DFT results

DFT-r2SCAN predicts that TaNb3C4 [Pmmm] (+3% uniaxial strain along [001], other dimensions held) has an average DOS within approximately ±0.2 eV of the Fermi level of 0.341 states/eV per atom, a strain energy of 16.55 meV per atom and a σ (uniaxial, tension positive) of 15.33 GPa.